{"compound": "LiBa4TaNb2O12", "space_group": "I4/mmm", "method": "MS1", "remark": "doubtful", "mh* (harmonic average over directions) [m_e]": 1.400}
{"compound": "InScAl2N4", "space_group": "I-4m2", "method": "optB86b-vdW", "remark": "doubtful", "mh* (harmonic average over directions) [m_e]": 0.600}
{"compound": "CuTaF6", "space_group": "P42/mcm", "method": "MGGAC", "remark": "doubtful", "mh* (harmonic average over directions) [m_e]": 5.115}
{"compound": "perovskite KZnF3", "space_group": "Pm-3m", "system": "+2.4% biaxial strain in the (110) plane", "method": "GGA-PBEsol", "remark": "doubtful", "mh* (harmonic average over directions) [m_e]": 1.114}
{"compound": "Na2SrSe2", "space_group": "P-3m1", "method": "r²SCAN", "mh* (harmonic average over directions) [m_e]": 0.759, "arithmetic mean of the Voigt and Reuss shear moduli [GPa]": 20.73, "aggregate Young's modulus Y (VRH) [GPa]": 51.74, "elastic constant C11 [GPa]": 61.58, "elastic constant C12 [GPa]": 21.57}
{"compound": "Sn3Cd2S5", "space_group": "R3m", "method": "rev-vdW-DF2", "mh* (harmonic average over directions) [m_e]": 0.632}
{"compound": "YAgSe2", "space_group": "C2/m", "method": "LDA", "mh* (harmonic average over directions) [m_e]": 0.326}
{"compound": "KAlSe2", "space_group": "I4/mcm", "system": "+1.2% biaxial strain in the (001) plane", "method": "HLE17", "mh* (harmonic average over directions) [m_e]": 1.643, "median optical transition energy [eV]": 6.992}